{"compound": "rock-salt RbI", "space_group": "Fm-3m", "method": "DFT-PBE", "hole mass (harmonic mean over directions) [m_e]": 1.236}
{"compound": "TiAl", "space_group": "P-3m1", "method": "PET-OMAD-S (machine-learned potential)", "volume [Å³/atom]": 16}
{"compound": "CrVS4", "space_group": "P2/m", "system": "-4.5% biaxial strain in the (001) plane", "method": "PBE+D3(BJ)", "volume [Å³/atom]": 15}
{"compound": "Tl3NbS2Se2", "space_group": "Fmm2", "system": "-2.4% biaxial strain in the (001) plane", "method": "DFT-PBEsol", "volume [Å³/atom]": 27}
{"compound": "RbAgIn2Br8", "space_group": "P-1", "system": "at 4 GPa", "method": "DFT-PBEsol", "calculated band gap [eV]": 0.9}
{"compound": "Ba2BiTaO6", "space_group": "R-3", "system": "+2% biaxial strain in the (0001) plane", "method": "DFT-PBE", "energy relative to the unstrained cell [meV/atom]": 8.405, "mean in-plane stress, positive in tension [GPa]": 4.228}
{"compound": "Hf3ScTi4Si8", "space_group": "Pm", "method": "r2SCAN+SOC", "remark": "doubtful: the average over energy may be far from the value at the Fermi level itself, and can even change the other way", "density of states within about 0.4 eV of the Fermi level [states/eV per atom]": 0.363}
{"compound": "PbSe (lead monoselenide)", "space_group": "Cmcm", "method": "DFT (LDA)", "energy of formation [eV/atom]": -0.5, "lab value": "PbSe (clausthalite, Fm-3m): formation enthalpy = -103.2 kJ/mol (298 K)"}